Simulation summary

Compound & Space group & System & Functional & Work function [eV] & expt. \\
\hline
cubic ordered InSb$_{0.25}$As$_{0.75}$ & P-43m & (111) slab, outermost layer half a plane of In, subsurface In & r2SCAN+rVV10 & 4.68 & - \\
trigonal La$_{9}$Al$_{3}$O$_{2}$ & P-3m1 & (10-11) slab, outermost layer La$_{3}$Al$_{3}$, subsurface La$_{6}$O$_{2}$ & r2SCAN & 2.53 & - \\
rhombohedral Sc$_{8}$CN$_{3}$ & R-3m & (01-12) slab, outermost layer Sc$_{4}$N$_{2}$, subsurface Sc$_{4}$CN & r2SCAN & 2.67 & - \\
ScB4 & P4/mbm & (111) surface, ending in 2 B over 2 B, 2 B and B & r2SCAN & 4.88 & - \\
cubic BaCuSi & P2$_{1}$3 & (100) slab, outermost layer Si, subsurface Ba & r2SCAN & 3.04 & - \\
C40 TiSi$_{2}$ & - & (10-10) slab, outermost layer half a plane of Ti, subsurface 2 Si & r2SCAN & 3.83 & TiSi2 (Fddd): work function 3.95 eV \\
C14 TaFe$_{2}$ & - & (10-11) slab, outermost layer Ta, subsurface TaFe & r2SCAN & 4.06 & - \\
Ca2MgRuO6 & P21/c & (010) surface, ending in O over O & r2SCAN & 5.54 & - \\
monoclinic Ca$_{2}$PtRhO$_{6}$ & C2/m & (001) slab, outermost layer CaO, subsurface O & r2SCAN & 3.55 & - \\
hexagonal GdAuSn & P6$_{3}$mc & (0001) slab, outermost layer half a plane of Gd, subsurface Au & r2SCAN & 2.49 & - \\
tetragonal NdRhSi$_{3}$ & I4mm & (100) slab, outermost layer NdRhSi$_{3}$, subsurface NdRhSi$_{3}$ & r2SCAN & 3.99 & - \\
monoclinic MnIr$_{5}$ & P2/m & (10-1) slab, outermost layer Mn, subsurface Ir & r2SCAN & 4.50 & - \\